DFT results

With r²SCAN, we obtain for Fe_Si in beta-silicon nitride (in its lowest form at each charge) (remark: the supercell may bias an open shell's anisotropy; not checked against measurements) a lowest principal elastic dipole moment at charge -1 and E_F = E_v (positive sign: defect expands the lattice) of 9.2 eV, a P_2 (principal elastic dipole components ordered P_1 ≤ P_2 ≤ P_3, positive = expansive), q = -1, E_F = E_VBM of 13.3 eV and a P_1 in the -1 charge state for E_F = E_v (elastic dipole principal values ordered P_1 ≥ P_2 ≥ P_3, positive for dilatation of the crystal) of 14.5 eV.
Calculations on the P_Si-S_C associate in 4H-silicon carbide (4H polytype, charge +1, Cs symmetry, local vibrational mode: the 2nd highest of 3, mostly of atoms other than the defect's P, in a phonon gap) with r²SCAN yield a kinetic energy fraction of the mode localized on a C neighbor at 1.81 Å from the defect P of 0.45, a kinetic energy fraction of the mode localized on the larger contributor of the 2 C neighbors at 1.80 Å from the defect P of 0.14, a kinetic energy fraction of the mode localized on the larger contributor of the 2 Si neighbors at 2.48 Å from the defect P of 0.10, a mode KE fraction on one C at 1.80 Å from defect P (lower of 2 values) of 0.06, a mode KE fraction on one Si at 2.48 Å from defect P (lower of 2 values) of 0.03 and a fraction of the mode's kinetic energy localized on the defect's P atom of 0.02.
With DD-RSH-CAM, we obtain for interstitial Ag in FeSi-type RuSi [P213] (remark: the guest may have taken a host atom's site) an Ag–Si nearest-neighbour bond length for charge +1 of 2.28 Å.
With LDA + Kubo-Greenwood on PBEsol geometries, we obtain for site-exchange disorder in cobalt aluminide [Pm-3m] (long-range order parameter 0.00, where 1 is ordered and 0 random, begun with parallel moments, atoms at rest, averaged over directions) (remark: not checked against measurements; the lattice partly rebuilt itself on relaxing; a cell changed shape, which a film might not allow) a spin-resolved residual resistivity for spin aligned with the starting magnetization of 260 μΩ·cm and a spin-resolved residual resistivity for spin opposite to the starting magnetization of 370 μΩ·cm.
With ωB97M-V//ωB97X-D3(BJ), we obtain for the gas-phase protolysis TaH3Cp2 + CH3CH2OH → TaH2(CH3CH2O)Cp2 + H2 (remark: this method missed its lab check on transition metals' reaction enthalpies) an enthalpy change from reactants to products at 298 K of -19.6 kJ/mol, a Gibbs free energy change for the reaction at 100 °C and 1 bar of -2.2 kJ/mol, a Gibbs free energy change for the reaction at 200 °C and 1 bar of 2.9 kJ/mol, a Gibbs free energy change for the reaction at 300 °C and 1 bar of 7.7 kJ/mol and a Gibbs free energy change for the reaction at 400 °C and 1 bar of 12.4 kJ/mol.
Calculations on a Si dangling bond (backed by three N) with the Si replaced by P, near the interface of Si3N4 on the polar faces of Al0.25Ga0.75N (5.1 Å into the amorphous Si3N4 from interface 2, the N face, (000-1), of Al0.25Ga0.75N against Si3N4) with HSE06 (remark: one site in one model; the defect moves or rebonds away from this site) yield a net spin polarization N↑ − N↓ in charge state +2 of 0.00 μ_B, a minimum bond length at the P atom (P–N bond), charge state +2 of 1.518 Å and an IAO partial charge on P (charge state +2) of 1.68 e.
Calculations on a surface Ta atom (bonded to 5 N, and to Ga of the adsorbate; 0.7 Å below the adsorbate-free surface's top heavy atom) beside reacted GaCl3 (split into Cl2Ga (on Ta) and Cl (on Ta)) on bare cubic TaN(100), distorted (coverage 0.65 per nm²) with PBEsol ΔSCF on r2SCAN+rVV10 geometries (remark: its lab check passed, but had no case like this; the thin slab distorts; the surface is metastable, as it has a lower form; the slab is probably too thin, so it may be 0.4 eV off; other products may be lower) yield a Ta 4f7/2 chemical shift referenced to the substrate's own Ta 4f7/2 line of -0.37 eV.
With r2SCAN+rVV10, we obtain for the etch step (*Ge)Si(OH)3 + HF(g) + H2O(g) → *GeH + H2O(g) + SiF(OH)3(g) (HF breaking the last Si-Ge back bond, with H2O as the proton's relay) on Ge(111) surface with each topmost Ge atom bonded to one H atom (1.25 nm² cell) (remark: this method missed its lab check on barriers) an activation energy E_a with respect to the adsorbed reactant state of 1.07 eV, a transition-state energy relative to the separated reactants of -0.06 eV and a reverse activation barrier with respect to the adsorbed final state of 1.78 eV.
Calculations on the Si-site vacancy in the interface region of SiO2 on a 4H-SiC(11-20) substrate (6.8 Å into the 4H-SiC from interface 1, at a site bonded to 4 C) with TASK (remark: one site in one model; the same calculation in HSE06 missed its lab check) yield an effective correlation energy U_eff at charge state -2 of 0.48 eV and an effective correlation energy U_eff at charge state -3 of 0.46 eV.
Calculations on a vacancy of Ga in zinc-blende GaSb [F-43m] (net spin 1 μB at charge -2 and 0 μB at charge -3) with HSE06 + one-dimensional multiphonon theory (remark: other routes probably dominate; such values missed their lab check badly, and real capture can be far faster) yield a σ_n (direct multiphonon, 300 K, q = -2) of 4.8e-19 cm², a σ_n (direct multiphonon, 150 K, q = -2) of 1.7e-20 cm², a σ_n (direct multiphonon, 450 K, q = -2) of 1.6e-18 cm², an electron trapping coefficient at room temperature via direct multiphonon emission, trap charge state -2 prior to capture of 3e-11 cm³/s and an activation energy of the electron capture cross-section near 300 K, charge state -2 of 0.10 eV.
With r2SCAN+rVV10//rev-vdW-DF2, we obtain for the reaction AlH3(N(CH3)3)* → AlH2(N(CH3)3)* + H* on Al-terminated NiAl(100) (remark: the same calculation in rev-vdW-DF2 missed its lab check) a transition-state energy relative to the adsorbed reactant of 0.60 eV and a transition-state energy relative to the gas-phase reactant of -2.56 eV.
Calculations on IrCl(CO)3* on Si-terminated IrSi(011) (b < a < c) at a preadsorbed I coverage of 7.6 nm⁻² (1.57 nm² cell) with rev-vdW-DF2 (remark: this method missed its lab check on clean surfaces) yield an adsorption energy E_ads (negative = bound) of -0.58 eV.
Calculations on substitutional rhenium on an tungsten site in a-W39Si23N38 (mean over sites) with PBEsol on r2SCAN geometries (remark: not checked against measurements; a learned potential made the glass) yield a formation energy of the substitutional atom, bulk Re and W references of 0.40 eV.
With r2SCAN+rVV10, we obtain for zinc and hafnium co-doped AlN, hexagonal BN-like polymorph with planarity enforced, 16.7% and 16.7% of cation sites respectively (clamped to the wurtzite phase's (0001) plane at +3% biaxial strain, one quasi-random Al32Zn8Hf8N48 cell) a mean Bader charge on Al atoms of 2.52 e, a mean Bader charge on Zn atoms of 1.13 e, a mean Bader charge on Hf atoms of 2.34 e and a mean Bader charge on N atoms of -2.26 e.
With rev-vdW-DF2, we obtain for the reaction Co(tmeda)Cl2* → Co(tmeda)Cl* + Cl* on Co/Si-terminated CoSi(100) precovered with 10.2 H per nm² (1.56 nm² cell, tmeda: tetramethylethylenediamine) (remark: this method missed its lab check on clean surfaces' barriers; the clean surface was searched harder than the layer; it binds differently on the clean surface) a change in transition-state energy from the clean surface, with both energies relative to the gas of 2.20 eV.
Calculations on the reaction Al(CH3)3* → Al(CH3)2* + CH3* on Al-terminated RuAl(100) precovered with 1.2 (EtCp) per nm² (1.61 nm² cell) with rev-vdW-DF2 (remark: the barrier may be too high, as the path starts above the reactants' lowest state; the saddle has no imaginary mode on a rigid slab; the layer rearranges into a higher form than its reference, and a lower one may exist; the search may have missed a lower arrangement of the layer) yield an Al-C bond length in the transition state (breaking bond) of 2.78 Å, a q_ads(TS), net Bader charge of -0.28 e and a ZPVE correction to the forward barrier height of -0.01 eV.